## monoclinic hafnium oxide, ($\mathrm{Y_{Hf}}$–$\mathrm{Cu_{i}}$) defect complex, charge -2, atom: O with 1 Cu at 2.00 Å, 2 Hf at 2.07 to 2.12 Å and 1 Y at 2.31 Å, 2.0 Å from the defect
PBEsol ΔSCF on r2SCAN geometries results
remark: such values missed their lab check
core-level O 1s binding-energy shift (relative to the same site in the perfect crystal): -0.75 eV
core-level O 1s binding-energy shift (relative to the mean over O's sites in the perfect crystal): -0.99 eV

## SiO$_{2}$ on (111) silicon, O atom (bonded to 2 Si at 1.62 to 1.66 Å with an angle of 136°; 3.6 Å from the defect's centre; 0.5 Å into the amorphous SiO2 from the interface) at a Si dangling bond (backed by three Si, a centre of the Pb family) (charge 0; spin moment 1 μB; 1.1 Å into the Si from the interface) in a stack
r2SCAN ΔSCF on HSE06 geometries results
remark: atoms' shifts narrowly missed their lab check; one small model of the interface; the mean of any spin-split line
core-level O 1s binding-energy shift (relative to the same atom without the defect): -0.03 eV

## amorphous Ta$_{2}$O$_{5}$ capacitor with TiN(001) electrodes and 5.2 excess O atoms per nm², O atom (bonded to 2 Ta at 1.87 to 1.92 Å with an angle of 157°; 3.4 Å from the defect's centre; 5.2 Å into the amorphous Ta2O5 from the electrode's outer plane) at N on O's site (2.0 Å into the amorphous Ta2O5 from the electrode's outer plane) in a stack
PBEsol ΔSCF on r2SCAN geometries results
remark: atoms' shifts narrowly missed their lab check; one small model of the interface; the shift's zero is unsure by a few tenths of an eV
core-level O 1s binding-energy shift (relative to the mean line 3 to 5.5 Å from the metal in the amorphous Ta2O5 without the defect): -0.16 eV
initial-state part of the O 1s shift (relative to the mean line 3 to 5.5 Å from the metal in the amorphous Ta2O5 without the defect): -0.18 eV
final-state (screening) part of the O 1s shift (relative to the mean line 3 to 5.5 Å from the metal in the amorphous Ta2O5 without the defect): 0.02 eV

## overlayer of Al$_{2}$O$_{3}$ on (001)-oriented In$_{0.5}$Ga$_{0.5}$As terminated by cations, O atom (bonded to 1 Al at 1.80 Å, 1 Ga at 2.00 Å and 1 In at 2.14 Å; 5.0 Å from the defect's centre; 0.1 Å into the amorphous Al2O3 from the interface) at an O vacancy (charge 0; at the interface) in a stack
r2SCAN ΔSCF on HSE06 geometries results
remark: atoms' shifts narrowly missed their lab check; one small model of the interface; the alloy is an ordered stand-in; includes a wider rearrangement of the stack; its carriers may lie in a trap of the stack's own; atoms move off their sites
core-level O 1s binding-energy shift (relative to the same atom without the defect): 0.87 eV

## La$_{2}$O$_{3}$(0001) (hexagonal, hydroxylated, 10.0 OH/nm²), surface O atom (bonded to 2 H and 2 La; donating an H bond to F, donating an H bond to O; 0.2 Å above the adsorbate-free surface's top heavy atom) beside the adsorbed product of the step O-H* + WF6 → O-WF5* + HF, coverage 0.83 per nm²
r2SCAN ΔSCF on r2SCAN+rVV10 geometries results
remark: its lab check passed, but had no case like this; one of several forms of this termination; the surface is metastable, as it has a lower form; the substrate's O line converged slowly; the product may have lower forms; a little less sure, as it converged slowly
core-level O 1s binding-energy shift (relative to the substrate's own line): 4.06 eV
final-state (screening) part of the O 1s shift (relative to the substrate's own line): 1.93 eV

## amorphous Ga-Zn oxide (Ga:Zn = 2:1), O atom (of a hydroxyl; neighbours Ga at 1.93 Å (which has 4 O), Ga at 2.15 Å (6 O); H at 0.966 Å; 0.97 Å from the defect) at interstitial H (charge -1; as a hydroxyl; nearest metals Ga at 2.5 Å, Ga at 2.7 Å, Ga at 3.1 Å, Ga at 3.3 Å and Ga at 3.3 Å)
HSE06 ΔSCF on r2SCAN geometries results
remark: a learned potential made the glass; metals trap two of the electrons; includes a lasting rearrangement of the glass; without the cell's charged background, about 0.2 eV higher per unit of positive charge
core-level O 1s binding-energy shift (relative to its element's mean in the defect-free film): 0.92 eV

## amorphous 2:1:3 indium-gallium-zinc oxide, O atom (neighbours Ga at 1.89 Å (which has 4 O), Zn at 2.07 Å (5 O), Zn at 2.09 Å (4 O), In at 2.20 Å (6 O)), defect-free, quenched sample 5
HSE06 ΔSCF on r2SCAN geometries results
remark: not checked against measurements; a learned potential made the glass
core-level O 1s binding-energy shift (relative to its element's mean in the defect-free film): -0.13 eV

## amorphous HfO2 on monolayer MoS2, O atom (bonded to 3 Hf at 2.02 to 2.21 Å; 2.2 Å from the defect's centre; 4.1 Å into the amorphous HfO2 from the interface) at an O vacancy (charge +2; 3.1 Å into the amorphous HfO2 from the interface) in a stack
PBEsol ΔSCF on HSE06+D3(BJ) geometries results
remark: atoms' shifts narrowly missed their lab check; one small model of the interface
core-level O 1s binding-energy shift (relative to the mean line inside the amorphous HfO2 without the defect): 0.72 eV
initial-state part of the O 1s shift (relative to the mean line inside the amorphous HfO2 without the defect): 0.83 eV
final-state (screening) part of the O 1s shift (relative to the mean line inside the amorphous HfO2 without the defect): -0.11 eV

## HfO$_{2}$/SiO$_{2}$ (IL)/Si(001), O atom (bonded to 2 Si at 1.60 to 1.75 Å with an angle of 160°; 3.3 Å from the defect's centre; 0.1 Å into the Si from the Si/SiO2 interface at the channel's upper face) at interstitial H (charge -1; 0.9 Å into the Si from the Si/SiO2 interface at the channel's upper face) in a stack
r2SCAN ΔSCF on HSE06 geometries results
remark: atoms' shifts narrowly missed their lab check; one small model of the interface; includes this model's interface dipole
core-level O 1s binding-energy shift (relative to the mean line inside the amorphous SiO2 on the channel's upper face without the defect): -2.38 eV

## (001)-oriented monoclinic HfO$_{2}$ on amorphous SiO$_{2}$, O atom (bonded to 3 Hf at 2.02 to 2.09 Å; 2.5 Å from the defect's centre; 3.3 Å into the monoclinic HfO2 from the interface) at an O vacancy (charge -2; 2.5 Å into the monoclinic HfO2 from the interface) in a stack
r2SCAN ΔSCF on HSE06 geometries results
remark: atoms' shifts narrowly missed their lab check; one small model of the interface
core-level O 1s binding-energy shift (relative to the mean line inside the monoclinic HfO2 without the defect): -0.90 eV

## amorphous InGaO_x (In/Ga = 1/2), O atom (of a hydroxyl; neighbours Ga at 1.89 Å (which has 5 O), Ga at 1.94 Å (4 O); H at 0.984 Å; 0.98 Å from the defect) at an O vacancy holding two H (charge +2; as one H on metal and a hydroxyl; the missing O was bonded to 3 Ga; nearest metals Ga at 2.0 Å, Ga at 2.1 Å, Ga at 2.3 Å, Ga at 2.8 Å and Ga at 3.1 Å)
LAK ΔSCF on r2SCAN geometries results
remark: a learned potential made the glass; without the cell's charged background, about 0.2 eV higher per unit of positive charge
core-level O 1s binding-energy shift (relative to its element's mean in the defect-free film): 1.61 eV

## amorphous InGaO_x (In/Ga = 2/1), O atom (neighbours Ga at 1.93 Å (which has 5 O), In at 2.16 Å (5 O), In at 2.20 Å (6 O), In at 2.25 Å (5 O); 2.39 Å from the defect) at an O vacancy holding one H (charge +1; as H on metal; the missing O was bonded to 2 In and 2 Ga; nearest metals Ga at 2.0 Å, In at 2.0 Å, In at 2.2 Å, Ga at 2.5 Å and Ga at 3.7 Å)
r2SCAN ΔSCF results
remark: not checked against measurements; a learned potential made the glass; without the cell's charged background, about 0.2 eV higher per unit of positive charge
core-level O 1s binding-energy shift (relative to its element's mean in the defect-free film): 0.45 eV

## Si(100)(2×1) with 0.5 ML OH and 0.5 ML H paired on each dimer, with OH confined to one side of the row, O atom (in a molecule with no bond to the surface; bonded to C; accepting an H bond from O) of intact adsorbed EtCOOH, coverage 0.85 per nm²
r2SCAN ΔSCF on r2SCAN+rVV10 geometries results
remark: not checked against measurements; the surface is metastable, as it has a lower form; at best metastable, as a reacted form is lower
core-level O 1s binding-energy shift (relative to O bonded to C in gaseous EtCOOH): -1.47 eV
initial-state part of the O 1s shift (relative to O bonded to C in gaseous EtCOOH): 0.23 eV
final-state (screening) part of the O 1s shift (relative to O bonded to C in gaseous EtCOOH): -1.70 eV

## pristine (101) facet of anatase TiO$_{2}$, O atom (bonded to H and C; donating an H bond to O) of intact adsorbed acetic acid, coverage 0.86 per nm²
HSE06 ΔSCF on r2SCAN+rVV10 geometries results
remark: not checked against measurements
core-level O 1s binding-energy shift (relative to O bonded to H and C in gaseous AcOH): -1.10 eV

## all-amorphous Hf$_{0.5}$Zr$_{0.5}$O$_{2}$-on-SiO$_{2}$ stack, O atom (bonded to 3 Zr at 2.06 to 2.16 Å; 2.2 Å from the defect's centre; 5.6 Å into the amorphous Hf0.5Zr0.5O2 from the interface) at interstitial H (charge +1; 4.6 Å into the amorphous Hf0.5Zr0.5O2 from the interface) in a stack
r2SCAN ΔSCF on HSE06 geometries results
remark: atoms' shifts narrowly missed their lab check; one small model of the interface
core-level O 1s binding-energy shift (relative to the mean line inside the amorphous Hf0.5Zr0.5O2 without the defect): -0.18 eV

## clean bixbyite In$_{2}$O$_{3}$(111) surface, O atom (bonded to H and C, and to In of the surface; donating an H bond to O) of intact adsorbed acetylacetone (enol), coverage 0.56 per nm²
HSE06 ΔSCF on r2SCAN+rVV10 geometries results
remark: not checked against measurements; at best metastable, as a reacted form is lower
core-level O 1s binding-energy shift (relative to O bonded to H and C in gaseous Hacac): -1.30 eV

## amorphous 4:1:1 indium-gallium-zinc oxide, O atom (neighbours In at 2.03 Å (which has 5 O), In at 2.12 Å (5 O), In at 2.17 Å (5 O); 2.7 Å from the defect) at an O vacancy (charge 0; the missing O was bonded to 3 In; nearest metals In at 1.7 Å, In at 2.1 Å, In at 2.5 Å, In at 3.1 Å and In at 3.1 Å)
HSE06 ΔSCF on r2SCAN geometries results
remark: not checked against measurements; a learned potential made the glass; it may ionize in a larger cell
core-level O 1s binding-energy shift (relative to its element's mean in the defect-free film): -0.49 eV

## 4H-SiC with SiO$_{2}$ films on its polar faces, O atom (bonded to 2 Si at 1.60 to 1.61 Å with an angle of 150°; 3.1 Å from the defect's centre; 3.6 Å into the amorphous SiO2 from the interface at the Si face (0001) of 4H-SiC) at an O vacancy with added 2 H (charge 0; 1.0 Å into the amorphous SiO2 from the interface at the Si face (0001) of 4H-SiC) in a stack
HSE06 ΔSCF results
remark: atoms' shifts narrowly missed their lab check; one small model of the interface
core-level O 1s binding-energy shift (relative to the same atom without the defect): -0.16 eV

## amorphous 3:2:1 indium-gallium-zinc oxide, O atom (neighbours Ga at 1.82 Å (which has 4 O), In at 2.11 Å (5 O), In at 2.12 Å (6 O); 2.75 Å from the defect) at an O vacancy (charge +2; the missing O was bonded to 1 In and 2 Ga; nearest metals In at 2.2 Å, Ga at 2.4 Å, Ga at 3.2 Å, In at 3.7 Å and Ga at 3.8 Å)
LAK ΔSCF on r2SCAN geometries results
remark: not checked against measurements; a learned potential made the glass; without the cell's charged background, about 0.2 eV higher per unit of positive charge
core-level O 1s binding-energy shift (relative to its element's mean in the defect-free film): 0.01 eV

## sapphire (alumina), ($\mathrm{Ca_{Al}}$–$\mathrm{Si_{Al}}$) defect complex, charge -2, atom: O with 1 Si at 1.67 Å, 2 Al at 1.83 to 2.02 Å and 1 Ca at 2.13 Å, 1.7 Å from the defect
HSE06 ΔSCF on r2SCAN geometries results
remark: such values missed their lab check
core-level O 1s binding-energy shift (relative to the perfect crystal): -0.65 eV

## Mo(110), with half a layer of O in threefold hollows (2×1), O atom (in C12H10Co2O6; bonded to C; one of 5 alike) of reacted dicobalt hexacarbonyl tert-butylacetylene (rearranged), coverage 0.55 per nm²
r2SCAN ΔSCF on r2SCAN+rVV10 geometries results
remark: not checked against measurements; other products may be lower
core-level O 1s binding-energy shift (relative to O bonded to C in gaseous CCTBA, after adding the adsorbate-free surface's work function): -1.96 eV
initial-state part of the O 1s shift (relative to O bonded to C in gaseous CCTBA, after adding the adsorbate-free surface's work function): 0.36 eV
final-state (screening) part of the O 1s shift (relative to O bonded to C in gaseous CCTBA, after adding the adsorbate-free surface's work function): -2.32 eV

## all-amorphous Al$_{2}$O$_{3}$-on-In$_{3}$GaZn$_{2}$O$_{8}$ stack, O atom (bonded to 3 Al at 1.82 to 1.87 Å; 2.0 Å from the defect's centre; 1.3 Å into the amorphous Al2O3 from the interface) at an O vacancy (charge +2; 0.6 Å into the amorphous In3GaZn2O8 from the interface) in a stack
r2SCAN ΔSCF on HSE06 geometries results
remark: atoms' shifts narrowly missed their lab check; one small model of the interface; includes a wider rearrangement of the stack; atoms move off their sites
core-level O 1s binding-energy shift (relative to the same atom without the defect): 2.41 eV

## amorphous GaZnO_x (Ga/Zn = 1/1), O atom (of those within 4 Å) whose 1s level changes most at interstitial H (charge -1)
LAK ΔSCF on r2SCAN geometries results
remark: not checked against measurements; a learned potential made the glass; without the cell's charged background, about 0.2 eV higher per unit of positive charge; some sites aren't minima in HSE06; some sites include a lasting rearrangement of the glass; most sites probably have a lower form
core-level O 1s binding-energy shift (relative to its element's mean in the defect-free film, mean over the 6 sites where it's bonded to 1 Ga and 3 Zn): -0.26 eV

## quartz-type germanium dioxide, ($\mathrm{H_{i}}$–$\mathrm{H_{i}}$) defect complex, charge 0, atom: O with 2 Ge at 1.74 to 1.75 Å, 2.2 Å from the defect
r2SCAN ΔSCF results
remark: such values missed their lab check
core-level O 1s binding-energy shift (relative to the perfect crystal): -0.13 eV
initial-state part of the O 1s shift (relative to the perfect crystal): -0.16 eV
final-state (screening) part of the O 1s shift (relative to the perfect crystal): 0.03 eV